Calculated properties

Compound; Space group; Case; Theory; Remark; CBM effective mass [m_0]
La2LuScO6; P-6m2; -; HSE; -; 0.51
hexagonal Pm₂O₃; -; -; GGA-PBEsol; -; 0.73
tetragonal Tl₂SeCl₄Br₂; I4/mmm; +3% isotropic strain within the (001) plane; DFT-LDA; -; 0.54
monoclinic AlGaTeSSe; Pc; +1.12% [100]/[010] shear strain; GLLB-SC; doubtful: the result may have an error that comes from the set-up or the analysis; 1.43